| Crystal | Symmetry | Method | V/N [Å^3/atom] |
|---|---|---|---|
| Ni₂HgO₃ | R3̄m | r2SCAN+U | 11 |
| Cu₂YBaO₅ | P4/mmm | r2SCAN | 12 |